MS-PBEl gives a two-dimensional structure of V3Te2 (I4/mmm) (1L) a N(E) within ~0.2 eV of E_F of 0.690 states/eV per atom.
PBEsol gives the (11-20) surface of In2GaPSb2 (P3m1) (6.5 Å film) an ionization energy of 4.8 eV.
TM gives Ti4SnN2O (P-6m2) a N(E) within ~0.4 eV of E_F of 0.527 states/eV per atom.
r²SCAN predicts that an As_S center (site 2 of 4) in RbIn5S8 (C2/m) (12.5% As-doped) (remark: doubtful: the moment doesn't fit the electron count, so bands are partly filled on this k-mesh) has a net magnetic moment of the simulation cell (spin only) of 0.714 μB and a largest local magnetic moment (spin contribution) of 0.303 μB.
r²SCAN0 predicts that a S_O center in BaCu2O2 (I4_1/amd) (1 in every 12 substituted) has a calculated widest band gap in the vicinity of the Fermi level of 3.595 eV and a calculated HOMO-LUMO energy gap ΔE_HL of 3.595 eV.
PBEsol predicts that Rh substituting for Ge in Ge (P-3m1) (1 in 36) (remark: doubtful) has a net magnetic moment of the simulation cell (spin only) of 0.231 μB and a largest local magnetic moment (spin contribution) of 0.050 μB.
PBEsol predicts that BaTlSb (P6_3mc) has a C13 of 24.56 GPa, a C33 of 51.52 GPa, a C44 of 23.19 GPa, a Hill-averaged Poisson ratio of 0.273, a longitudinal sound velocity v_l (polycrystalline) of 2.757 km s⁻¹ and a transverse sound velocity v_t of the polycrystalline aggregate of 1.540 km s⁻¹.
vdW-DF3-opt1 gives a Hf2Ru(110) slab (P4/mmm) (9.1 Å thick film) (remark: doubtful: it includes the strain energy of another functional's geometry) a γ_surf of 2.1 J m-2.
HSE06 gives an Y_Cm center in CmO2 (Fm-3m) (1 in every 8 substituted) (remark: doubtful) a N(E) within ~0.4 eV of E_F of 0.225 states/eV per atom and a spin polarization P close to the Fermi level of 100 %.
PBEsol+DMFT gives Mn substituting for Sc (14-fold site) in Mg5Sc3 (Cmmm) (1 in 12) a largest paramagnetic-state d-shell local moment at long times of 3.607 μB and an instantaneous d-shell moment (maximum over sites) of 3.696 μB.
Experimentally, Ni2GeO4 (Fd-3m) has an ordered moment of 2.2 μB (spinel, for Ni, neutron diffraction). DD-RSH-CAM predicts that Ni2GeO4 (Fd-3m) has a calculated widest band gap in the vicinity of the Fermi level of 4.642 eV, a calculated HOMO-LUMO energy gap ΔE_HL of 4.642 eV and a largest local magnetic moment (spin contribution) of 1.802 μB.
PET-OMAD-S (machine-learned potential) predicts that a Sc2TiNbGe2(001) slab (P-4m2) (22.0 Å thick film) has a γ_surf of 0.9 J m-2.
PBEsol gives RhCu3Al6 (P3m1) a N(E) within ~0.4 eV of E_F of 0.195 states/eV per atom.
LDA predicts that a Co2AgAl3(110) slab (P4/mmm) (4.0 Å thick film) has a total magnetic moment per atom of 0.2 μ_B/atom.
rev-vdW-DF2 gives a Ta9Nb2(110) slab (C2/m) (8.9 Å thick film) a N(E) within ~0.2 eV of E_F of 1.210 states/eV per atom.
HSE06 predicts that a LuBiO4(010) slab (C2/c) (10.9 Å thick film) has an ionization energy of 8.3 eV.
PBEsol gives an Y4SeS2(10-11) slab (R-3m) (16.6 Å thick film) a γ_surf of 1.2 J m-2.
WC predicts that a neutral Zn-on-Ag antisite in BaAgZn2 (R-3m) (32-atom cell) has a N(E) within ~0.4 eV of E_F of 0.622 states/eV per atom.
LDA gives a Rb_Sr center in strontium dialuminate (C2/c) (1 in every 4 substituted) a net magnetic moment of the simulation cell (spin only) of 1 μB and a largest local magnetic moment (spin contribution) of 0.397 μB.
vdW-DF2 predicts that a Cs2VF4(001) slab (I4/mmm) (21.9 Å thick film) (remark: not the ground state) has a work function Φ of 1.9 eV.
MACE-MPA-0 (machine-learned potential) gives Sc8Co6GaGe (I4/mmm) a transverse sound velocity v_t of the polycrystalline aggregate of 2.863 km s⁻¹ and a Θ_D (elastic) of 377.2 K.
r²SCAN predicts that a MgHfZrZn(110) slab (P4mm) (4.4 Å thick film) has an average nearest-neighbor distance ⟨d_NN⟩ of 2.794 angstrom, a vertical distance between the film's topmost and bottommost nuclei of 2.300 angstrom and a minimum atomic pair distance r_min of 2.753 angstrom.
r²SCAN+rVV10 predicts that a Ti2Fe3Sb2(11-20) slab (R3m) (10.4 Å thick film) (remark: doubtful: it includes the strain energy of another functional's geometry) has a γ_surf of 2.3 J m-2.
r²SCAN predicts that a FeCo2(001) slab (C2/m) (15.8 Å thick film) has a total magnetic moment per atom of 2.2 μ_B/atom.
r²SCAN+rVV10 predicts that Ca4PdIn (C2/c) has a N(E) within ~0.4 eV of E_F of 0.619 states/eV per atom.
HSE06 gives the (10-10) surface of La3RhAl3Ge2 (P-62m) (12.5 Å film) (remark: doubtful: it includes the strain energy of another functional's geometry) a γ_surf of 1.0 J m-2.
r²SCAN gives a Ti4Nb2Mo(001) slab (P-1) (18.1 Å thick film) a γ_surf of 2.3 J m-2.
PBEsol predicts that a CaTi2Ga4(100) slab (I4/mmm) (10.2 Å thick film) has a calculated band gap of 0.0 eV.
r²SCAN+rVV10 predicts that the (100) surface of Ti2Co2Pd (P4/mbm) (13.5 Å film) has a γ_surf of 2.6 J m-2.
GAM predicts that a Va_Rb^0 center (4-fold site) in Rb3NiO2 (P4_12_12) (24 atoms per supercell, pure elements as reference) (remark: doubtful: it includes the strain energy of another functional's geometry) has an energy of formation of -0.2 eV.
PBEsol predicts that the (110) surface of Mg3Sc4Rh (P4/mmm) (11.5 Å film) (remark: doubtful) has a spin polarization P close to the Fermi level of 2.98 %.
LDA predicts that a (001)-cut slab of Sc4TiSb5 (~14 Å slab cut parallel to {100} of the cubic parent structure, with Zr occupying the outermost Sc sites) has a work function Φ of 4.2 eV.